Simulation summary

HSE06 ΔSCF on r²SCAN+rVV10 geometries gives a C atom (in C2H5; bonded to 2 H and C, and to Si of the surface) of reacted ZnEt2 (split into C2H5Zn (on Ge and O) and C2H5 (on Si)) on Si₀.₅Ge₀.₅(100) slab with one Si-bound OH and one Ge-bound H per dimer, alternating between the two sides of the row (coverage 0.82 per nm²) (remark: its lab check passed, but had no case like this; one random arrangement of the alloy; other products may be lower) a C 1s BE (vs. E_vac of the adsorbate-free surface, one-point calibration to experiment) of 288.48 eV.

PBEsol ΔSCF on r²SCAN+rVV10 geometries predicts that a C atom (in CH3; bonded to 3 H, and to 3 Mo of the surface) of reacted SiMe3F (split into C2H6FSi (on Mo) and CH3 (on Mo)) on bare Mo(110) surface (coverage 0.89 per nm²) (remark: its lab check passed, but had no case like this; other products may be lower) has a C 1s core-level binding energy relative to E_F (calibrated against one experimental peak) of 284.29 eV.

r²SCAN ΔSCF on r²SCAN+rVV10 geometries gives a C atom (in C2H6GaO; bonded to 3 H and Ga) of the adsorbed product of the step O-GaMe2* + N2O → O-GaMe(OMe)* + N2 (earlier: GaMe3 binds at O-H and loses Me as CH4) on hydroxylated β-Ga₂O₃(010) surface with 5.8 terminal and 5.8 bridging OH groups per nm² (coverage 0.73 per nm²) (remark: its lab check passed, but had no case like this; the product may have lower forms) a C 1s BE (vs. E_vac of the adsorbate-free surface, one-point calibration to experiment) of 289.68 eV.

PBEsol ΔSCF on r²SCAN+rVV10 geometries predicts that a C atom (bonded to 3 H and N; one of 5 alike) of intact adsorbed ZrCp(NMe2)3 on bare (-111) surface of monoclinic HfO₂ (coverage 0.76 per nm²) (remark: its lab check passed, but had no case like this) has a C 1s BE (vs. E_vac of the adsorbate-free surface, one-point calibration to experiment) of 290.37 eV.